Computed values

Cu3TaSe4 (110)/YFeO3 (001)
functional: r²SCAN+rVV10
ideal work of separation (W_sep): 0.84 J/m²
interface dipole potential: 1.79 eV

barium orthogermanate (P21/c), substitutional F on the O site (F_O), 4e position (0.3, 0.51, 0.07), grown under conditions most conducive to this defect
functional: r²SCAN with HSE06 band edges
defect formation energy at mid-gap: 0.67 eV

Sc5Rh6Au (Immm)
functional: DFT (r2SCAN)
Vzz(Au): 3.70 ×10²¹ V/m²
ηQ(Au): 0.51
magnitude of CQ(Au): 49.0 MHz
highest Au NQR frequency: 25.5 MHz

Sr6P3N (R-3)
functional: r²SCAN + spin-orbit coupling
remark: The undoped crystal's own electrons and holes change the coefficient by 10 μV/K or more up to 10¹⁸ per cm³ at 900 K, and the second set's often at heavier doping and lower temperature too. Those values hang on the gap, and on giving electrons and holes the same relaxation time. r2SCAN usually makes a gap too narrow; The holes are so heavy that they may hop rather than move in bands, which the calculation assumes
ni(600 K): 1.3e+15 per cm³

Hf3SiO8 (I-42m), substitutional Mn on the Hf site (Mn_Hf), Wyckoff 4d, x = 0, y = 0.5, z = 0.25
functional: r²SCAN with HSE06 band edges
zero-phonon line for hole capture in charge state -2: 3.31 eV
dFC (hole capture, initial charge state -2): 1.36 eV
average vibrational quantum for hole capture by a center of charge -2: 57 meV
classical hole capture barrier from the configuration coordinate diagram (initial charge -2): 0.70 eV
free-to-bound emission peak (radiative hole capture, initial q = -2): 1.95 eV
luminescence band width at 300 K for capture of a hole by the defect with charge -2: 0.73 eV

Fe8Co2Rh (C2/m)
functional: r²SCAN + spin-orbit coupling
orbital moment μL of Rh for b-axis magnetisation: 0.059 μ_B
orbital moment μL of Co for spins parallel to [0.81 0 1]: 0.072 μ_B
orbital moment μL of Rh for spins parallel to [0.81 0 1]: 0.053 μ_B

Na5Ho4Si4O16F (I-4), T = 300 K
functional: DFT (r2SCAN)
heat-capacity-weighted anharmonic phonon linewidth as a percentage of frequency: 3.0

MnPt12Zn3 (P4/mmm)
functional: r²SCAN + spin-orbit coupling
orbital moment per Mn atom (M ∥ c): 0.025 μ_B
Mn orbital moment for magnetization along the a axis: 0.030 μ_B

Bi3SbTe6 (R-3m), substitutional Br on the Te site (Br_Te), 3a (0, 0, 0)
functional: hybrid DFT (HSE06)
remark: further charges may be stable
(+/0) CTL above the VBM: 0.74 eV

SnO (001)/Sb (0001) interface
functional: r²SCAN+rVV10
interfacial distance: 2.93 Å

Sc5Fe2Cu (I4/mcm)
functional: DFT (r2SCAN)
mean spins by Hirshfeld partitioning (Fe): 2.05 μB

Cd2OSe (I-42d), vacant O site (Va_O), in the growth limit that most favours this defect
functional: r²SCAN with HSE06 band edges
remark: further charges may be stable
defect formation energy at mid-gap: -0.41 eV

BaSrNi3 (P3m1)
functional: r²SCAN+rVV10
number of interstitial electrons per formula unit: 0.06

MnRh2Zn (P4/mmm)
functional: r²SCAN + spin-orbit coupling
magnetocrystalline anisotropy K: 0.59 MJ/m³
magnetic anisotropy energy (MAE): 0.20 meV per magnetic atom

2-manganese tetraphosphide, structure from r2SCAN relaxation
functional: G0W0@r²SCAN
calculated band-gap energy: 0.78 eV
observed: MnP4 (monoclinic 8-layer (8L), C2/c): band gap = 0.28 eV (single crystal, thermal gap, twice the resistivity activation energy, resistivity vs temperature)

cubic scandium oxide, W interstitial (W_i)
functional: r²SCAN with HSE06 band edges
remark: further charges may be stable
(6+/5+) CTL above the VBM: 1.61 eV
(6+/5+) CTL below the CBM: 4.08 eV
(5+/4+) CTL above the VBM: 2.00 eV
(5+/4+) CTL below the CBM: 3.70 eV
(4+/3+) CTL above the VBM: 2.38 eV
(4+/3+) CTL below the CBM: 3.31 eV

Y2SiI2 (P-3m1)
functional: r²SCAN+rVV10 shifted to the HSE06 gap
direct absorption coefficient at 589 nm: 30 per μm

VMo3Cr4 (Pmmm)
functional: DFT (r2SCAN)
Curie–Weiss θ: -509 K
magnon bandwidth: 1110 meV

Cu2Ga2TeS3 (C2), substitutional Si on the Ga site (Si_Ga)
functional: DD-RSH-CAM
(+/−) CTL above the VBM: 2.03 eV
(+/−) CTL below the CBM: 0.21 eV

Cu2CdGeTe2Se2 (C2)
functional: GW (G0W0@HSE06)
calculated band-gap energy: 1.00 eV

Fe3Au2 (I4/mmm)
functional: DFT (r2SCAN)
Vzz(Au): -5.34 ×10²¹ V/m²
ηQ(Au): 0.11
magnitude of CQ(Au): 70.6 MHz
highest Au NQR frequency: 35.4 MHz

ordered AlSb0.25As0.75 (P-43m), H interstitial (H_i)
functional: DD-RSH-CAM
(+/−) CTL above the VBM: 0.77 eV
(+/−) CTL below the CBM: 0.71 eV

CuPdS4 (P-1)
functional: r²SCAN+rVV10
calculated band-gap energy: 0.00 eV

lanthanum pentaphosphate (P21/c), T = 300 K
functional: DFT (r2SCAN)
median speed of heat-carrying phonons along the lowest-κ direction: 1.1 km s⁻¹
κ-weighted median phonon lifetime for transport along the least conductive direction: 2.3 ps